DFT results

r2SCAN meta-GGA gives an O atom (bonded to 3 In; 2.91 Å from the defect) at an O vacancy holding one H (charge -1; as H on metal; the missing O was bonded to 2 In, 1 Ga and 1 Zn; nearest metals Ga at 1.9 Å, Zn at 2.1 Å, In at 2.2 Å, In at 2.4 Å and In at 3.6 Å) in amorphous In-Ga-Zn oxide (In:Ga:Zn = 3:2:1) (remark: not checked against measurements; a learned potential made the glass; it may ionize in a larger cell; metals trap two of the electrons, and in HSE06 such forms are almost never as stable as charge +1; without the cell's charged background, about 0.2 eV higher per unit of positive charge; with the core hole its sign may differ) an initial-state oxygen 1s core-electron binding energy minus its mean value in the film without defects of -0.42 eV and a defect-induced initial-state shift in the O 1s binding energy of the same atom of -0.30 eV.
r2SCAN on r2SCAN+rVV10 geometries gives a Ni atom (in CHNiO2; bonded to 2 O and C, and to 2 O of the surface) of the adsorbed product of the step O-Ni(C5H5)* + HCOOH → O-Ni(O2CH)* + CpH (earlier: NiCp2 binds at O-H and loses Cp as CpH) on α-cristobalite SiO2(101) with 4.9 single silanols per nm² (coverage 0.61 per nm²) (remark: the product may have lower forms; less sure, as electrons probably drifted into a level that the hole pulls down) a Bader atomic charge q(Ni) in the core-hole final state, hole charge counted of 1.13 e, a Ni local spin moment in the core-ionized state of 0.55 μB and an adsorbate Bader electron gain in the core-hole state (overstates charge transfer) of 0.70.